DFT results

Task: estimate the MS-PBEl result for TiTa2Sb in P42/mmc.
Answer: electronic density of states near the Fermi level (within about 0.4 eV) 0.982 states/eV per atom

Q: What does GGA-PBEsol give for SnMg2GeN4 in Pc?
A: The lattice parameter a is 5.330 Å, the lattice constant b is 5.713 Å and the length of lattice vector c is 8.582 Å.

Q: What does GGA-PBEsol give for the (100) surface of LiLaSn2 in Cmcm (11.3 Å film)?
A: The work function φ is 3.3 eV.

Task: estimate the GGA-PBEsol result for CdAg2SiSeTe3 in Cm (remark: without LO-TO splitting).
Answer: highest phonon wavenumber at q = 0 (without LO–TO splitting) 366 1/cm

Q: What does MS2 give for HgCd3SeS3 in Amm2?
A: The volume per atom is 26 Å³ per atom.

Q: What does r²SCAN give for the (1 0 1) surface of Ga4CuY5 in P4/mmm (3.4 Å film)?
A: The electronic density of states near the Fermi level (within about 0.2 eV) is 1.000 states/eV per atom.

Q: What does HSE06 give for Lu2SnTe in I-42d?
A: The mass per unit volume is 6.159 g/cm³, the mean nearest-neighbour distance is 2.940 Å, the lattice parameter a is 6.725 Å, the length of lattice vector c is 14.22 Å and the mean Sn–neighbor distance (4 nearest neighbors) is 2.910 Å.

Task: estimate the HSE06 result for the (1 1 0) surface of CoRuY2 in Fm-3m (7.1 Å film).
Answer: electronic density of states near the Fermi level (within about 0.2 eV) 0.584 states/eV per atom, spin polarization near the Fermi level -30.42 % and largest single-site spin moment (m_max) 1.789 Bohr magnetons

Q: What does LDA give for Co substituting for Cr in a sheet of CrPS3Te (1 in 6)?
A: The net spin magnetisation per cell is 15 Bohr magnetons and the largest single-site spin moment (m_max) is 2.906 Bohr magnetons.

Task: estimate the GGA-PBEsol result for the (010) surface of AlNbO4 in C2/c (5.0 Å film).
Answer: CBM depth below vacuum 3.5 eV

Q: What does mBEEF give for the (11-20) surface of CdGeTeO6 in P312 (10.1 Å film)?
A: The CBM depth below vacuum is 6.5 eV.

Q: What does GGA-PBEsol give for neutral P on the Al site (next to 1 As and 3 P) in Al3Ga3P5As in P2 (24-atom cell) (remark: doubtful)?
A: The calculated largest energy gap near the Fermi level is 0.477 eV.

Task: estimate the GGA-PBEsol result for the (1 1 0) surface of MoV3 in Cmcm (9.8 Å film).
Answer: surface energy σ 3.1 J m-2

Q: What does HSE06 give for the (11-20) surface of CuScOS in R-3m (9.0 Å film)?
A: The surface energy σ is 0.7 J m-2.

Task: estimate the r²SCAN result for Au substituting for Ag in Zr2Ag in I4/mmm (1 in 9).
Answer: lattice parameter a 3.270 Å, length of lattice vector c 11.94 Å, ⟨d⟩ from the doped site to its 12 NNs 3.104 Å and ΔV/V (per-atom volumes) -0.143 %

Task: estimate the r²SCAN result for the (11-20) surface of Cu5Ni in P-3m1 (3.8 Å film).
Answer: magnetization M 0.1 μB/atom

Task: estimate the GGA-PBEsol result for Sn2YCa in P4/mmm.
Answer: incompressibility 53 GPa

Q: What does r2SCAN+SOC give for the (1 1 0) surface of Pt2ZrMg3 in Pmc2_1 (3.7 Å film)?
A: The work function φ is 3.8 eV.

Q: What does GGA-PBEsol give for Nb2TiN3 in P-6m2?
A: The electronic density of states near the Fermi level (within about 0.2 eV) is 0.407 states/eV per atom, the shear modulus (VRH average) is 200.9 GPa, the Hill-averaged Young's modulus is 496.9 GPa, the C11 is 576.2 GPa, the C12 is 193.6 GPa and the C13 is 126.3 GPa.

Task: estimate the PET-MAD-S 1.6 (machine-learned potential) result for Cd4Na4AsP3 in P-43m.
Answer: incompressibility 47 GPa

Task: estimate the rev-vdW-DF2 result for an ultrathin sheet of SnGeS2Se2 in Cm (1 layer).
Answer: ΔHf -0.2 eV atom⁻¹

Task: estimate the optB88-vdW result for the (001) surface of Sr2Au in Pnnm (9.0 Å film).
Answer: electronic density of states near the Fermi level (within about 0.2 eV) 0.727 states/eV per atom

Task: estimate the r²SCAN result for Al6AsP5 in R3.
Answer: mass per unit volume 2.598 g/cm³, mean nearest-neighbour distance 2.374 Å, lattice parameter a 6.729 Å, length of lattice vector c 19.16 Å and mean Al–neighbor distance (4 nearest neighbors) 2.384 Å

Q: What does WC give for the (1 0 0) surface of Al2Ag2Ba in P4/nmm (9.2 Å film) (remark: doubtful: it includes the strain energy of another functional's geometry)?
A: The surface energy σ is 0.9 J m-2.